| Compound | Symmetry | System | Functional | Remark | Result |
|---|---|---|---|---|---|
| ordered Hf0.5Zr0.5O2 | Pc | pair made of interstitial O and interstitial O, ordered alloy structure | r2SCAN meta-GGA | O_i–O_i(-4) may not be converged | metastable transition level ε(-3/-4) measured from the VBM 1.01 eV |
| anatase titanium dioxide | I41/amd | pair made of O-site N and O-site F | r2SCAN meta-GGA | - | metastable transition level ε(+5/+4) measured from the VBM 1.57 eV; metastable transition level ε(+4/+3) measured from the VBM 1.11 eV; metastable transition level ε(+3/+2) measured from the VBM 1.63 eV; metastable transition level ε(+2/+1) measured from the VBM 0.89 eV; metastable transition level ε(+1/0) measured from the VBM 1.00 eV |
| monoclinic ZrO2 | P21/c | Ga on Zr's site next to Sc on Zr's site | r2SCAN meta-GGA | the host may rearrange around Ga_Zr–Sc_Zr(0) | metastable acceptor ionization energy (0/-1) 1.01 eV |
| hexagonal La2O3 | P-3m1 | Zr on La's site | HSE06 hybrid DFT | a level of Zr_La(0) may be missing | metastable transition level ε(+1/0) measured from the VBM 4.78 eV; metastable donor ionization energy (+1/0) 0.53 eV; metastable acceptor ionization energy (0/-1) 4.78 eV; metastable transition level ε(0/-1) measured down from the CBM 0.52 eV |
| wurtzite gallium nitride | P63mc | pair made of a Ga vacancy defect and Ga-site Cd | r2SCAN meta-GGA | Cd_Ga–v_Ga(0) can rearrange into a lower defect; the host may rearrange around Cd_Ga–v_Ga(0); Cd_Ga–v_Ga can rearrange into a lower defect | metastable acceptor ionization energy (0/-1) 0.84 eV |
| IGZO | P2/m | pair made of an In vacancy defect and In-site Sn, ordered alloy structure | HSE06 hybrid DFT | the host may rearrange around Sn_In–v_In(+1) | metastable transition level ε(+1/0) measured from the VBM 1.23 eV; metastable donor ionization energy (+1/0) 1.75 eV |
| cubic gallium phosphide | - | pair made of P-site Te and Ga-site Si | HSE06 hybrid DFT | - | metastable transition level ε(+2/+1) measured from the VBM 1.61 eV; metastable transition level ε(+2/+1) measured down from the CBM 0.63 eV; metastable transition level ε(+1/0) measured from the VBM 1.35 eV; metastable donor ionization energy (+1/0) 0.89 eV |
| theta-alumina | - | pair made of a H interstitial defect and an Al vacancy defect | r2SCAN meta-GGA | v_Al–H_i(-4) may not be converged | metastable transition level ε(-3/-4) measured from the VBM 3.57 eV |